Calculated properties

Crystal, Symmetry, System, Method, Result, expt.
Fe4Pt6CoNi, P4/mmm, 2 + 2 superlattice, PBEsol+DMFT, largest lasting moment of a d shell in the paramagnet 2.680 μB; largest instantaneous moment of a d shell 2.886 μB, -
tetragonal BaMgSbH, P4/nmm, -, PET-OMat-S (machine-learned potential), formation energy -0.71 eV per atom, -
tetragonal TaPt₂Ni, I4/mmm, -, WC, reflectance at 589 nm 55.74 %; refractive index at 589 nm 5.232; extinction coefficient at 589 nm 2.906; refractive index at 193 nm 1.363; extinction coefficient at 193 nm 2.097, -
KO, Cmce, -, mBEEF, formation energy -1.27 eV per atom, formation enthalpy -1.285 eV/atom (298 K)
orthorhombic ZnSiAsP, I2₁2₁2₁, "SL with (m, n) = (1, 1)", DFT-HSE06, formation energy -0.33 eV per atom, -
DyCo2BC, I4mm, -, DFT-PBEsol, volume 11.0 Å³ per atom, -
cubic W₃Sn, Pm-3n, -, DFT-HSE06, calculated band gap 0.00 eV, -
tetragonal AgGaS₂, P-4m2, -, B3LYP, calculated band gap 2.11 eV, AgGaS2 (I-42d): band gap 2.62 eV (298 K)
monoclinic AgGa₃AsPSe₂, Pm, "SL with (m, n) = (2, 2)", PET-MAD-S 1.6 (machine-learned potential), bulk modulus 61 GPa, -
tetragonal Mn₂Co₂Pt₂AlGa, P-4m2, "SL with (m, n) = (1, 1)", mBEEF, density of states within about 0.4 eV of the Fermi level 0.278 states/eV per atom; spin polarisation near the Fermi level 42.18 %; largest spin moment on one atom 3.660 μB, -
LaVN2, P4/mmm, -, DFT-HSE06, density of states within about 0.4 eV of the Fermi level 0.193 states/eV per atom, -
hexagonal ordered Mo₀.₅W₀.₅N₂, P-6m2, "SL with (m, n) = (2, 2)", RPA@r²SCAN, formation energy -0.21 eV per atom, -
monoclinic ordered Ba₀.₅Sr₀.₅Pb₂, P2/m, "SL with (m, n) = (1, 1)", DFT-HSE06, calculated band gap 0.00 eV, -
ω-Ta, -, -, vdW-DF-cx, density of states within about 0.4 eV of the Fermi level 1.034 states/eV per atom, -
Sc4Zn2SeS, Amm2, 1 + 1 superlattice, DFT-PBEsol, formation energy -1.08 eV per atom, -
MnFeNi4Ga2, P4/mmm, -, DFT-r2SCAN, density of states within about 0.4 eV of the Fermi level 0.487 states/eV per atom; spin polarisation near the Fermi level -31.53 %; largest spin moment on one atom 3.734 μB, -